Q: What does HSE06+D3 give for MgAlNOF6 (space group Imma)?
A: The volume is 12.3 Å³/atom.

Q: What does DFT-r2SCAN give for ScIrTe3 (space group Pna21) (nonmagnetic calculation)?
A: The volume is 24.9 Å³/atom.

Task: estimate the DFT-r2SCAN result for BeW6O12 (space group R3).
Answer: volume 12.2 Å³/atom

Q: What does DFT-r2SCAN give for ordered Mg0.5Cd0.5I2 (space group I-4)?
A: The volume is 43.3 Å³/atom.

Task: estimate the DFT-r2SCAN result for Pt2GeO6 (space group Pnnm).
Answer: volume 10.3 Å³/atom

Task: estimate the DFT-r2SCAN result for Pt2Au (space group P63/mmc).
Answer: volume 16.0 Å³/atom

Task: estimate the r2SCAN+U result for CsTlCu2O2 (space group P-4).
Answer: volume 22.4 Å³/atom

Task: estimate the DFT-r2SCAN result for Lu2S3 (space group R-3c).
Answer: volume 23.8 Å³/atom

Task: estimate the r2SCAN+rVV10 result for RbLi2I3 (space group Imm2).
Answer: volume 35.3 Å³/atom

Q: What does DFT-r2SCAN give for Mn3Te (space group Cmcm)?
A: The volume is 18.3 Å³/atom.

Q: What does DFT-r2SCAN give for Be2GaC (space group P-3m1)?
A: The volume is 10.0 Å³/atom.

Q: What does DFT-r2SCAN give for Y3Co2B2N3 (space group I4/mmm)?
A: The volume is 11.9 Å³/atom.

Task: estimate the DFT-r2SCAN result for AlHf7N8 (space group P3m1).
Answer: volume 11.6 Å³/atom

Q: What does DFT-r2SCAN give for Ba3Al6Ge2O16 (space group P1)?
A: The volume is 15.6 Å³/atom.

Task: estimate the r2SCANh result for Cs4Pb3Sn (space group P-43n).
Answer: volume 50.7 Å³/atom

Task: estimate the DFT-r2SCAN result for ordered Sr0.25Ca0.75Si (space group Pmm2).
Answer: volume 24.7 Å³/atom